[HSE12s] La2Ir3Hg (R-3m, no. 166): density of states within about 0.4 eV of the Fermi level = 0.554 states/eV per atom